| formula | space group | functional | CBM effective mass [m_e] |
|---|---|---|---|
| KTiIO6 | P312 | DFT-r2SCAN | 0.97 |
| NaAl(PO4)F | C2/c | DFT-r2SCAN | 0.49 |
| La2NbO5 | I4/m | DFT-r2SCAN | 0.33 |
| cesium lanthanum bismuth selenide (Cs2LaBiSe4) | P2/m | r2SCAN+rVV10 | 0.37 |
| Be2As2O7 | C2/c | DFT-r2SCAN | 0.58 |
| Li4TaNb3O12 | R3 | DFT-r2SCAN | 2.20 |
| Sr2NCl | R-3m | DFT-r2SCAN | 0.55 |
| potassium vanadium fluoride (K2VF6) | C2/m | r2SCAN+U | 22.00 |
| C10H13Cl3CoN4 | Cc | r2SCAN+rVV10 | 15.00 |
| calcium magnesium scandium sulfide (CaMgSc4S8) | R3m | DFT-r2SCAN | 0.89 |
| CuN3 (copper(I) azide) | I4_1/amd | r2SCAN+rVV10 | 0.45 |
| Ba2SiS8O28 | P2_1/c | DFT-r2SCAN | 0.81 |